Calculated properties

Q: What does GGA-PBEsol give for a Te_I center (5-fold site) in caesium calcium iodide (space group #63) (1 in 18)?
A: The total spin magnetic moment of the cell is 1 μB and the max. atomic spin moment ms is 0.574 μB.

Task: estimate the mBEEF result for a Sc_Ca center in brownmillerite C2A (1 in 8).
Answer: total spin magnetic moment of the cell 1 μB and max. atomic spin moment ms 0.548 μB

Task: estimate the PBEsol+SOC result for a C_N center (next to 6 Al) in YSc₂Al₃N₆ (space group #164) (1 in 24).
Answer: total spin magnetic moment of the cell 0.959 μB, max. atomic spin moment ms 0.253 μB and max. abs. orbital moment on a single atom 0.000 μB

Q: What does r2SCAN+rVV10 give for a Ni_Zn center in wurtzite-derived zinc silicon nitride (1 in 8)?
A: The total spin magnetic moment of the cell is 2 μB and the max. atomic spin moment ms is 1.551 μB.

Task: estimate the TASK result for a neutral Hᵢ center in MgZrGe₂O₇ (space group #5) (33-atom cell).
Answer: total spin magnetic moment of the cell 1 μB and max. atomic spin moment ms 0.356 μB

Q: What does AM05 give for an Ir_Sn center in stannic sulfide (space group #141) (1 in 8) (remark: doubtful)?
A: The total spin magnetic moment of the cell is 0.327 μB and the max. atomic spin moment ms is 0.098 μB.

Task: estimate the HLE17 result for an In_Pb center in Pb₂Bi₂Se₅ (space group #164) (1 in 8).
Answer: total spin magnetic moment of the cell 0.987 μB and max. atomic spin moment ms 0.225 μB

Q: What does r²SCAN give for As substituting for O in Sr4IrO6 (space group R-3c) (1 in 24)?
A: The total spin magnetic moment of the cell is 3 μB and the max. atomic spin moment ms is 0.534 μB.

Q: What does r²SCAN give for In substituting for Nb in wolframite-type ScNbO4 (space group P2/c) (1 in 4)?
A: The total spin magnetic moment of the cell is 2 μB and the max. atomic spin moment ms is 0.715 μB.

Task: estimate the GGA-PBEsol result for Au substituting for Ga in delafossite CuGaO2 (space group R-3m) (7.69% Au).
Answer: total spin magnetic moment of the cell 2 μB and max. atomic spin moment ms 0.728 μB

Q: What does GGA-PBEsol give for a neutral La vacancy in BaLa2FeS5 (space group I4/mcm) (36-atom cell) (remark: doubtful: it relaxed to a cell whose proportions differ from the given one's by over 8%)?
A: The total spin magnetic moment of the cell is 19 μB and the max. atomic spin moment ms is 3.255 μB.

Q: What does r²SCAN give for a neutral V_Cl center (next to 1 Cs, 3 K and 2 Rb) in CsRbK₂Cl₄ (space group #10) (32-atom cell)?
A: The total spin magnetic moment of the cell is 1 μB and the max. atomic spin moment ms is 0.028 μB.

Task: estimate the vdW-DF2 result for Fe substituting for Mo (site 1 of 3) in WMo3S6Te2 (space group P3m1) (1 in 9).
Answer: total spin magnetic moment of the cell 2 μB and max. atomic spin moment ms 1.348 μB

Task: estimate the HISS result for a neutral V_K center in Rb₂KNiF₆ (space group #225) (40-atom cell).
Answer: total spin magnetic moment of the cell 3 μB and max. atomic spin moment ms 0.864 μB

Task: estimate the DFT-LDA result for a Cd_Bi center (site 2 of 2) in CaBi₂ZrO₆ (space group #146) (1 in 8).
Answer: total spin magnetic moment of the cell 0.972 μB and max. atomic spin moment ms 0.063 μB

Q: What does GGA-PBEsol give for an In_Ge center in BeCdGeO₄ (space group #82) (1 in 5)?
A: The total spin magnetic moment of the cell is 1 μB and the max. atomic spin moment ms is 0.142 μB.

Q: What does DFT-LDA give for a neutral Oᵢ center in K₂CdN₁₂ (space group #12) (45-atom cell)?
A: The total spin magnetic moment of the cell is 2 μB and the max. atomic spin moment ms is 1.095 μB.

Task: estimate the r²SCAN result for a Cl_O center (site 5 of 7) in β-BaV₂P₄O₁₄ (1 in 28).
Answer: total spin magnetic moment of the cell 9 μB and max. atomic spin moment ms 1.972 μB

Task: estimate the r²SCAN result for a neutral Fᵢ center in FrIBrCl (space group #160) (32-atom cell).
Answer: total spin magnetic moment of the cell 1 μB and max. atomic spin moment ms 0.309 μB

Task: estimate the r²SCAN result for a Be_Si center in tribarium silicate (space group #140) (1 in 4).
Answer: total spin magnetic moment of the cell 2 μB and max. atomic spin moment ms 0.395 μB

Task: estimate the DD-r2SCANH result for a neutral B interstitial in GaAlBAs3 (space group Cm) (36-atom cell) (remark: doubtful).
Answer: total spin magnetic moment of the cell 0.500 μB and max. atomic spin moment ms 0.026 μB

Task: estimate the DFT-LDA result for a Hf_Zn center in wurtzite zinc telluride (1 in 18) (remark: doubtful: the moment doesn't fit the electron count, so bands are partly filled on this k-mesh).
Answer: total spin magnetic moment of the cell 1.504 μB and max. atomic spin moment ms 0.678 μB

Q: What does GGA-PBEsol give for Se substituting for I (3-fold site) in EuI2 (space group Pbca) (1 in 16)?
A: The total spin magnetic moment of the cell is 55 μB and the max. atomic spin moment ms is 6.878 μB.

Task: estimate the r2SCAN+rVV10 result for Zn substituting for Mg in Rb2MgMnF6 (space group P4/mmm) (1 in 4) (remark: not the ground state).
Answer: total spin magnetic moment of the cell 20 μB and max. atomic spin moment ms 4.392 μB